{"formula": "CdBr2", "sg": "P63mc", "case": "2D form, number of layers: 2", "xc": "r²SCAN+D4", "ionization potential (IP) [eV]": 7.63}
{"formula": "(001)-oriented ordered Na0.8Li0.2I surface", "sg": "Immm", "case": "11.2 Å thick film", "xc": "GGA-PBEsol", "ionization potential (IP) [eV]": 5.59}
{"formula": "NaO", "sg": "Cmce", "case": "(110) surface, 6.4 Å film", "xc": "HSE06", "ionization potential (IP) [eV]": 4.13}
{"formula": "(110)-oriented Cs5HF4 surface", "sg": "I4/m", "case": "20.1 Å thick film", "xc": "GGA-PBEsol", "ionization potential (IP) [eV]": 3.01}
{"formula": "(11-20)-oriented alpha-Zr2N2S surface", "case": "7.2 Å thick film", "xc": "LDA", "ionization potential (IP) [eV]": 4.57}
{"formula": "(100)-oriented MgCs2I4 surface", "sg": "I4/mmm", "case": "8.7 Å thick film", "xc": "GGA-PBEsol", "ionization potential (IP) [eV]": 5.07}
{"formula": "(100)-oriented ZnBe3O4 surface", "sg": "I-42m", "case": "6.0 Å thick film", "xc": "HISS", "ionization potential (IP) [eV]": 7.96}
{"formula": "TiNa2O3", "case": "thin film exposing the (001) face, about 8 Å thick, with silver in place of the outermost sodium", "xc": "r²SCAN", "ionization potential (IP) [eV]": 6.26}
{"formula": "Mo2S3Te", "sg": "Pmc21", "case": "sheet, 3 layers", "xc": "LDA", "remark": "doubtful", "ionization potential (IP) [eV]": 6.10}
{"formula": "(10-10)-oriented SnCdRb2Cl6 surface", "sg": "R-3", "case": "4.4 Å thick film", "xc": "r²SCAN+rVV10", "ionization potential (IP) [eV]": 6.50}
{"formula": "(010)-oriented Bi3ScO6 surface", "sg": "P21/c", "case": "9.2 Å thick film", "xc": "LDA", "ionization potential (IP) [eV]": 5.76}
{"formula": "Ca2CdAsSb", "sg": "Cmc21", "case": "(100) surface, 8.8 Å film", "xc": "rSCAN", "ionization potential (IP) [eV]": 3.87}
{"formula": "(100)-oriented ordered BaSe0.8Te0.2 surface", "sg": "Immm", "case": "9.4 Å thick film", "xc": "HSE06", "ionization potential (IP) [eV]": 4.45}
{"formula": "(100)-oriented SnAg2STe2 surface", "sg": "Cmc21", "case": "19.9 Å thick film", "xc": "GGA-PBEsol", "ionization potential (IP) [eV]": 4.87}
{"formula": "(010)-oriented Ga3NPSb surface", "sg": "Cm", "case": "3.7 Å thick film", "xc": "GGA-PBEsol", "ionization potential (IP) [eV]": 5.39}
{"formula": "(11-20)-oriented Ga2In2N3As surface", "sg": "R3m", "case": "3.5 Å thick film", "xc": "HSE06", "remark": "doubtful: this k-mesh is coarse for a metal", "ionization potential (IP) [eV]": 6.05}
{"formula": "(11-20)-oriented LuKO2 surface", "sg": "P63/mmc", "case": "5.0 Å thick film", "xc": "r²SCAN", "ionization potential (IP) [eV]": 3.13}
{"formula": "(11-20)-oriented PdAs2O6 surface", "sg": "P-31m", "case": "9.8 Å thick film", "xc": "r²SCAN", "ionization potential (IP) [eV]": 6.81}
{"formula": "(111)-oriented MgBa2H6 surface", "sg": "Fm-3m", "case": "9.2 Å thick film", "xc": "HSE06", "ionization potential (IP) [eV]": 4.43}
{"formula": "(110)-oriented AlAgO2 surface", "sg": "I-42d", "case": "7.0 Å thick film", "xc": "TASK", "ionization potential (IP) [eV]": 5.63}
{"formula": "(11-20)-oriented Ca2NBr surface", "sg": "R-3m", "case": "7.3 Å thick film", "xc": "LDA", "ionization potential (IP) [eV]": 3.42}
{"formula": "CdO", "case": "thin film exposing the (110) face, about 11 Å thick, with zinc in place of the outermost cadmium", "xc": "HSE03", "ionization potential (IP) [eV]": 6.39}
{"formula": "InSbTe4", "sg": "C2/m", "case": "(010) surface, 6.5 Å film", "xc": "GGA-PBEsol", "ionization potential (IP) [eV]": 4.88}
{"formula": "(001)-oriented TaRhO4 surface", "sg": "P2/c", "case": "7.7 Å thick film", "xc": "r²SCAN", "ionization potential (IP) [eV]": 5.96}